Within DFT (PBEsol), Sr5InAl8 (space group R-3m) is found to have a density of states within about 0.4 eV of the Fermi level of 0.472 states/eV per atom.
Ge substituting for In in Au8Ag3In2 (space group Cmmm) (1 in 4) was studied in HISS, where its density of states within about 0.4 eV of the Fermi level equals 0.254 states/eV per atom.
Within OFR2, gallium replacing aluminum (Ga_{Al}) (site 1 of 6) in RhCu3Al6 (space group P3m1) (1 in 18) is found to have a density of states within about 0.4 eV of the Fermi level of 0.193 states/eV per atom.
Within DFT (PBEsol), chlorine replacing sulfur (Cl_{S}) (site 1 of 6) in LaYb3S6 (space group P21/m) (1 in 24) is found to have a density of states within about 0.4 eV of the Fermi level of 3.708 states/eV per atom.
Within hybrid DFT (HSE06), Ir2Pt (space group I4/mmm) is found to have a density of states within about 0.4 eV of the Fermi level of 0.886 states/eV per atom.
Within v2-sregTM, PdNiGe (space group P4/nmm) is found to have a density of states within about 0.4 eV of the Fermi level of 0.224 states/eV per atom.
Zr5Al3N (space group P63/mcm) was studied in DFT (PBEsol), where its density of states within about 0.4 eV of the Fermi level equals 0.712 states/eV per atom.
Zr substituting for Sr in Sr2HfAlO6 (space group Fm-3m) (1 in 8) was studied in MS-B86bl, where its density of states within about 0.4 eV of the Fermi level equals 0.412 states/eV per atom.
Within hybrid DFT (HSE06), a neutral manganese monovacancy (V_{Mn}) in Hf3MnN (space group Cmcm) (30-atom cell) is found to have a density of states within about 0.4 eV of the Fermi level of 0.506 states/eV per atom.
Co5Pt3Ni6 (space group P3m1) was studied in HSE12 (remark: doubtful: the cell isn't fully relaxed), where its density of states within about 0.4 eV of the Fermi level equals 0.322 states/eV per atom, its spin polarisation near the Fermi level equals -24.82 % and its largest spin moment on one atom equals 2.371 μB.
Within DFT (r2SCAN), Sc2Hf2PdPt11 (space group I4/mmm) is found to have a density of states within about 0.4 eV of the Fermi level of 0.450 states/eV per atom and an energy of mixing from ScHfPt6 and ScHfPd6 in the P4/mmm structure of -3.003 meV/atom.
A neutral nitrogen monovacancy (V_{N}) in MgZr2N (space group R3m) (28-atom cell) was studied in r2SCAN+rVV10, where its density of states within about 0.4 eV of the Fermi level equals 0.633 states/eV per atom.
Neutral scandium on the silver site (Sc_{Ag}) in Sc4Pt2PdAg (space group R-3m) (32-atom cell) was studied in HISS, where its density of states within about 0.4 eV of the Fermi level equals 0.526 states/eV per atom.
V8Zn (space group I4/mmm) was studied in SOGGA11, where its density of states within about 0.4 eV of the Fermi level equals 1.278 states/eV per atom.
Within DFT (r2SCAN), WMoIrAg (space group Pmm2) is found to have a density of states within about 0.4 eV of the Fermi level of 0.701 states/eV per atom.
Cd substituting for Ni in HfNi2Si2 (space group I4/mmm) (1 in 10) was studied in DFT (r2SCAN), where its density of states within about 0.4 eV of the Fermi level equals 0.437 states/eV per atom.
Within BEEF-vdW, hexagonal close-packed aluminum is found to have a density of states within about 0.4 eV of the Fermi level of 0.412 states/eV per atom.
Within DFT (r2SCAN), Ti2Ge (space group I4/mcm) is found to have a density of states within about 0.4 eV of the Fermi level of 0.591 states/eV per atom.
LaAg3Al2 (space group P6/mmm) was studied in MS2, where its density of states within about 0.4 eV of the Fermi level equals 0.569 states/eV per atom.
Within DFT (r2SCAN), HfTe3 (space group P21/m) is found to have a density of states within about 0.4 eV of the Fermi level of 0.296 states/eV per atom.
A neutral lanthanum monovacancy (V_{La}) (next to 3 S and 3 Te) in La8GeTe4S3 (space group R-3m) (32-atom cell) was studied in DFT (r2SCAN), where its density of states within about 0.4 eV of the Fermi level equals 0.434 states/eV per atom.
Within vdW-DF2, copper replacing molybdenum (Cu_{Mo}) in Cr3Si-type Mo3Sn (1 in 24) is found to have a density of states within about 0.4 eV of the Fermi level of 0.699 states/eV per atom.
Gold replacing silicon (Au_{Si}) (site 2 of 3) in pentaniobium trisilicide (Nb5Si3) (space group Fmmm) (1 in 12) was studied in r2SCAN+rVV10, where its density of states within about 0.4 eV of the Fermi level equals 0.357 states/eV per atom.
Within DFT (PBEsol), lithium replacing gallium (Li_{Ga}) in Mg2Cu3Ga (space group P63/mmc) (1 in 6) is found to have a density of states within about 0.4 eV of the Fermi level of 0.298 states/eV per atom.
Within r2SCAN+rVV10, LaMn2BSi2 (space group P4/mmm) is found to have a density of states within about 0.4 eV of the Fermi level of 0.363 states/eV per atom, a spin polarisation near the Fermi level of -17.01 % and a largest spin moment on one atom of 2.799 μB.
A neutral nitrogen monovacancy (V_{N}) (site 6 of 7) in Hf2Zr4TiN7 (space group Cm) (42-atom cell) was studied in DFT (r2SCAN), where its density of states within about 0.4 eV of the Fermi level equals 0.345 states/eV per atom.
Nb5W3 (space group P4/mmm) was studied in hybrid DFT (HSE06), where its density of states within about 0.4 eV of the Fermi level equals 0.787 states/eV per atom.
WTiSi2C4 (space group P3m1) was studied in hybrid DFT (HSE06), where its density of states within about 0.4 eV of the Fermi level equals 0.218 states/eV per atom.
A neutral Pd vacancy (5-fold site) in Sr2Pd3AgBi4 (space group P-4m2) (30-atom cell) was studied in r2SCAN+D3(BJ)-ATM+SOC, where its density of states within about 0.4 eV of the Fermi level equals 0.451 states/eV per atom.
A neutral strontium monovacancy (V_{Sr}) in SrMoF6 (space group Fm-3m) (32-atom cell) was studied in DFT (r2SCAN) (remark: doubtful: the average over energy may be far from the value at the Fermi level itself, and can even change the other way), where its density of states within about 0.4 eV of the Fermi level equals 0.397 states/eV per atom.
Lead replacing aluminum (Pb_{Al}) in Y3Zn9Al2 (space group C2/m) (1 in 4) was studied in DFT (r2SCAN), where its density of states within about 0.4 eV of the Fermi level equals 0.403 states/eV per atom.
Within DFT (PBEsol), a neutral N interstitial in CoNi4Cu3 (space group P2/m) (32-atom cell) is found to have a density of states within about 0.4 eV of the Fermi level of 1.204 states/eV per atom, a spin polarisation near the Fermi level of -35.89 %, a net spin moment of the cell of 9.592 μB and a largest spin moment on one atom of 1.696 μB.